Simulation summary

Compound	Symmetry	System	Method	Remark	Result
HfTi₃Si₄	Pmc2₁	neutral Ti-site vacancy (V_Ti) (site 1 of 2), 32-atom supercell	HSE	-	average DOS within approximately ±0.4 eV of the Fermi level 0.341 states/eV per atom
Cu6Zn	R-3	(10-11) surface, 4.2 Å film	HSE	-	calculated E_gap 0.00 eV
CrPd₈ (110) surface	I4/mmm	film 11.6 angstroms in thickness	HSE	not the ground state; doubtful: it includes the strain energy of another functional's geometry	γ_surf 1.43 J m⁻²
BaMg₆Al₂	P4/mmm	-	LDA	-	E_f -0.09 eV atom⁻¹
wurtzite-derived Mg₂SbN₃ (110) surface	-	film 5.1 angstroms in thickness	PBEsol+D3(BJ)	-	E_vac − E_CBM 4.08 eV
Cu3Au-type TaIr₃ (311) surface	-	film 3.5 angstroms in thickness	r²SCAN	-	work function Φ 4.69 eV
MnFe2Ni3	Amm2	(010) surface, 6.9 Å film	HISS	-	calculated E_gap 0.00 eV
RuCuGa₂	P4/mmm	-	SevenNet-l3i5 (machine-learned potential)	doubtful: it relaxed to a cell whose proportions differ from the given one's by over 8%	Voigt–Reuss–Hill shear modulus 17.13 GPa; Young's modulus (Voigt–Reuss–Hill average) 48.83 GPa; elastic stiffness coefficient c11 129.4 GPa; elastic stiffness coefficient c12 103.8 GPa; elastic stiffness coefficient c13 98.08 GPa; elastic stiffness coefficient c33 125.9 GPa
Cd₂ZnSe₃ (101̄0) surface	P31m	film 18.8 angstroms in thickness	WC	doubtful: it includes the strain energy of another functional's geometry	γ_surf 0.36 J m⁻²
CaTe₃O₈	C2/c	Se-on-O substitution (Se_O) (site 2 of 4), substitution level 1/16	MACE-MPA-0 (machine-learned potential)	-	substitution energy E_sub 3.38 eV
La2Pt3IrSn4	C222	neutral Sn vacancy (site 1 of 3), 30-atom cell	HSE	-	average DOS within approximately ±0.4 eV of the Fermi level 0.491 states/eV per atom
FeIr₂Rh (110) surface	Pmm2	film 4.3 angstroms in thickness	GGA-PBEsol	not the ground state	work function Φ 5.31 eV